Compound  Space group  Case  Functional  Remark  Result
glassy InGaZnO4  -  Ga atom (with a share of the trapped electrons; neighbours O at 1.87, 1.90 and 1.93 Å; nearest metal Zn at 2.62 Å; 1.82 Å from the defect) at an O vacancy (charge 0; the missing O was bonded to 1 Ga and 3 Zn; nearest metals Zn at 1.7 Å, Zn at 1.8 Å, Ga at 1.8 Å, Zn at 2.6 Å and In at 3.4 Å)  HSE06 ΔSCF on r²SCAN geometries  not checked against measurements; a learned potential made the glass  core-level Ga 2p binding-energy shift (relative to its element's mean in the defect-free film) -0.24 eV
(N,N'-diisopropylacetamidinato)copper dimer adsorbed on bare Cu(111)  -  molecular adsorption, coverage 0.67 nm⁻²  r²SCAN+rVV10  -  shortest bond from adsorbate Cu to surface Cu 2.53 Å; shortest bond from adsorbate N to surface Cu 2.30 Å; largest change in Cu-N bond length on adsorption 0.092 Å; largest change in C-N bond length on adsorption 0.040 Å; largest change in C-C bond length on adsorption -0.014 Å
monoclinic hafnium oxide  P2_1/c  V_Hf center, spin state with total moment 1 μB for defect charge -1 and 0 μB for defect charge -2, metastable form of the defect at charge -1  r²SCAN  one charge is never the lowest (negative U)  mass-weighted displacement ΔQ between the charge states (-1/-2) 4.19 amu^½ Å; largest displacement of an atom between the charge states (-1/-2) 0.36 Å
wurtzite ZnO  P63mc  Cu on Zn's site next to a vacancy of O, charge +2, spin 1/2, about Cs symmetry, nucleus: O with 1 Cu at 1.89 Å and 3 Zn at 1.99 to 2.02 Å, 1.89 Å from the atom with the most spin  r²SCAN on HSE06 geometries  in a test radical the isotropic part was over 25% off the all-electron value  isotropic ¹⁷O hyperfine coupling a -47.9 MHz; axial ¹⁷O hyperfine coupling b (A∥ = a + 2b) -23.1 MHz
initially bare ZrO2(-111) (monoclinic phase), 6.8 O/nm² exchanged, 2 Cl in for every O out  -  in-plane supercell area: 1.33 nm2  r²SCAN+rVV10  a rebuilt layer, which a real surface needn't reach; from a provisional projection  mean Cl-Zr ICOHP (added Cl bonded to 2 Zr) -3.15 eV; mean Cl-Zr bond order ICOBI (added Cl bonded to 2 Zr) 0.50
cassiterite (tin dioxide)  -  Mo_Sn center, charge state +2, free-carrier scattering neglected, directionally averaged  r²SCAN + T-matrix and Boltzmann transport  this method missed its lab check on dopants that give free carriers; the defect's scattering is probably a little low; the change in the bonds probably reaches beyond the atoms calculated  threshold defect concentration (lowering the lattice thermal conductivity at 300 K by 10%) 2.3e+19 cm⁻³; threshold defect concentration (lowering the lattice thermal conductivity at 300 K by 50%) 3.5e+20 cm⁻³
SiC  P63mc  cleavage on the (0001) plane, 4H polytype, cut between atomic planes 1.89 Å apart, with Si outermost on one side and C on the other  r²SCAN  -  density of broken bonds 12.2 per nm²; longitudinal elastic stiffness along the plane's normal 578 GPa
wurtzite AlN with In on 16.7% of the cation sites  -  (0001) film at -3% biaxial strain, one quasi-random Al40In8N48 cell  r²SCAN+rVV10  -  effective coordination number of Al 4.0; mean bond length of Al 1.872 Å; effective coordination number of In 4.0; mean bond length of In 2.087 Å; effective coordination number of N 3.8; mean bond length of N 1.889 Å
Al-for-Si substitution at an undercoordinated Si site (three Si–N back bonds, one dangling bond) near the interface in SiO2-capped Si3N4  -  within non-crystalline Si3N4, 2.0 Å from interface no. 1  HISS  one site in one model; includes a wider rearrangement of the stack; the same calculation in HSE06 missed its lab check  transition level above valence band of amorphous Si3N4 (+2/0) 1.07 eV
bare W(110) surface  -  surface W atom (bonded to 10 W, and to Ta of the adsorbate; level with the adsorbate-free surface's top heavy atom) beside reacted TaCl5 (split into Cl4Ta (on W) and Cl (on W)), 0.88 nm⁻² coverage  r²SCAN on r²SCAN+rVV10 geometries  other products may be lower  Bader charge of W (ground state) -0.08 e; Bader charge of W (with the core hole, counting its charge) -0.72 e
amorphous Al2O3 bearing 7.2 OH groups per square nanometer  -  C atom (bonded to 3 C) of intact adsorbed benzaldehyde, 0.90 nm⁻² coverage  PBEsol ΔSCF on r²SCAN+rVV10 geometries  not checked against measurements; one small patch, and a learned potential made the glass; the surface is metastable, as it has a lower form; less sure, as electrons probably drifted into a level that the hole pulls down  core-level C 1s binding-energy shift (relative to C bonded to 3 C in gaseous benzaldehyde) 0.02 eV
V_O + H near the interface of a-Al2O3 on a-SiO2  -  within non-crystalline Al2O3, 0.6 Å from interface no. 1  r²SCAN  one site in one model; a lower structure may be missing; the passivant doesn't stay bonded at the defect; its depth differs with its charge; not checked against measurements  binding energy (positive if bound) relative to a free H atom (charge +2 before and after) 0.76 eV
β-phase Si3N4(0001) with mixed surface termination, 6.0 NH2 plus 6.0 NH per nm²  -  etch step (*N)2SiF2 + H(g) → (*N)SiF2• + *NH (H• breaking the Si-N back bond, from the N side; once the site has reacted with 1 HF; the site also has a dative bond to *NH2), in-plane supercell area: 1.50 nm2  r²SCAN+rVV10  -  N-H distance at the transition state (a bond that the reaction forms) 1.31 Å; Si-N distance at the transition state (a bond that the reaction breaks) 1.91 Å; lower bound on the transition state's imaginary frequency 1381 cm-1
pristine Mo(110)  -  reaction EtSH → C2H5S* + H* (by C-H scission; EtSH = ethanethiol), 1.12 nm² periodic slab model  r²SCAN+rVV10  not checked against measurements  reaction energy (from the separated reactants to the adsorbed products) -2.21 eV
amorphous SiO2 bearing 4.1 OH groups per square nanometer  -  surface O atom (bonded to Si, and to In of the adsorbate; 1.6 Å below the adsorbate-free surface's top heavy atom) beside the adsorbed product of the step O-H* + (O)2InMe* → (O)3In* + CH4 (earlier: InMe3 binds at O-H and loses Me as CH4, then the grafted group loses Me as CH4 to another O-H), 0.69 nm⁻² coverage  r²SCAN on r²SCAN+rVV10 geometries  one small patch, and a learned potential made the glass; the surface is metastable, as it has a lower form; the product may have lower forms  Bader charge of O (ground state) -1.47 e; Bader charge of O (with the core hole, counting its charge) -0.84 e
O vacancy occupied by two H in amorphous Ga2O3  -  -  HSE06 (relaxed in HSE06)  a learned potential made the glass; not checked against measurements  standard deviation over sites of the reaction energy per H of filling the vacancy from H2 gas (charge 0 when empty and 0 when filled, Fermi level at the conduction band minimum) 0.07 eV; standard deviation over sites of the reaction energy per H of filling the vacancy from H2 gas (charge +2 when empty and 0 when filled, Fermi level at the conduction band minimum) 0.40 eV